Calculated properties

| compound | symmetry | system | functional | remark | result |
|---|---|---|---|---|---|
| LiZn intermetallic | Pm-3m | - | PBE+D3(BJ) | doubtful: it includes the strain energy of another functional's geometry | formation energy per atom -0.18 eV/atom |
| GaAlIn2P3As | Pmm2 | - | DFT (PBE) | - | mean separation ⟨d⟩ between gallium and its 4 closest neighbors 2.427 angstrom |
| HfWO4 | Cmmm | - | DFT (PBEsol) | - | volume 11.8 Å³/atom |
| TiZrSe3Te | Pm | sheet, 2 layers thick | r2SCAN+D3(BJ) | doubtful | electron work function 5.19 eV |
| W2S3Se | Cm | sheet, 2 layers thick | HSE06@PBE | doubtful | E_vac − E_VBM 5.29 eV |
| Si4GeC | Pm | - | GFN1-xTB (tight binding) | - | electronic density of states near the Fermi level (within about 0.4 eV) 0.335 states/eV per atom |
| ZrSSe | P-3m1 | sheet, 2 layers thick | PBE+D3(BJ) | - | cleavage energy 0.48 J/m² |
| titanium tin selenide (TiSnSe4) | P2_1/m | sheet, 2 layers thick | DFT-LDA | - | E_vac − E_VBM 5.73 eV |
| magnesium cadmium chloride (MgCdCl4) | P2/c | - | DFT-LDA | - | volume 22.2 Å³/atom |
| potassium barium silicide (K2BaSi4) | Ima2 | neutral V_K (10-fold site), 28-atom simulation cell, with respect to the elemental phases | DFT (PBE) | - | defect formation energy 1.10 eV |
| Mg5Pb intermetallic | P-62m | - | DFT (PBEsol) | - | volume 23.4 Å³/atom |
| WTaCSi | P-1 | neutral W_Si, +1.2% biaxial strain in the (001) plane of the ordered structure, 24-atom supercell | PW91 | - | electronic density of states near the Fermi level (within about 0.4 eV) 0.436 states/eV per atom |
| ilmenite-type TaLiO3 | R-3 | (0001) facet, film thickness 4.8 Å | DFT (PBEsol) | - | electron affinity χ 2.24 eV |
| ilmenite-type MgSiO3 | - | (0001) facet, film thickness 9.1 Å | PBEsol+D3 | - | electron affinity χ 0.83 eV |
| β-Sn3N4 | - | (0001) facet, film thickness 6.9 Å | DFT (PBE) | - | surface energy per unit area 1.48 J/m² |
| Pd | Fm-3m | (001) facet, film thickness 11.6 Å | DFT (PBEsol) | - | electronic density of states near the Fermi level (within about 0.2 eV) 2.135 states/eV per atom |